{"formula": "MgBe2P2", "sg": "P-3m1", "case": "at the lattice parameters of MgBe2As2", "xc": "GW (G0W0@PBE)", "calculated Eg (direct) [eV]": 3.503}
{"formula": "rubidium bromide", "sg": "Pm-3m", "case": "ε_biax = +2% in the (001) plane, all other strains zero", "xc": "LDA (VWN)", "calculated Eg (direct) [eV]": 4.036, "experiment": "unstrained RbBr (rock salt, Fm-3m): band gap 7.2 eV (mostly low-temperature values)"}
{"formula": "CaSnHf2O6", "sg": "P4/mmm", "case": "at 2 GPa", "xc": "LDA (VWN)", "calculated Eg (direct) [eV]": 2.787}
{"formula": "Ga3AlP4", "sg": "Amm2", "xc": "GGA-PBEsol", "calculated Eg (direct) [eV]": 1.493}
{"formula": "wurtzite cadmium sulphide", "sg": "P63mc", "case": "[0001], [1-100] shear strain component = +4.5%", "xc": "HSE06@PBE", "calculated Eg (direct) [eV]": 2.060, "experiment": "unstrained CdS (greenockite, P63mc): band gap 2.4 eV"}
{"formula": "ScGe2SbS5", "sg": "P3m1", "xc": "TASK", "calculated Eg (direct) [eV]": 1.129}
{"formula": "ordered Sn0.2Si0.8C", "sg": "P3m1", "xc": "GW (G0W0@PBE)", "calculated Eg (direct) [eV]": 3.026}
{"formula": "ordered Hf0.5Zr0.5O2", "sg": "Cmmm", "case": "(001) biaxial strain, ε = -1.5%", "xc": "PBE0@PBE", "calculated Eg (direct) [eV]": 6.513}
{"formula": "AlB3P4", "sg": "P-6m2", "xc": "PBE+D3", "calculated Eg (direct) [eV]": 0.207}
{"formula": "half-Heusler ZrPtSn", "xc": "HSE06", "calculated Eg (direct) [eV]": 2.193}
{"formula": "Mg2ZnO3", "sg": "I4/mmm", "case": "+1.6% uniaxial deformation along [100]", "xc": "GW (G0W0@PBE)", "calculated Eg (direct) [eV]": 5.210}
{"formula": "Ba2ZrTiO6", "sg": "P4/mmm", "case": "+1% uniaxial deformation along [001]", "xc": "GGA-PBEsol", "calculated Eg (direct) [eV]": 2.303}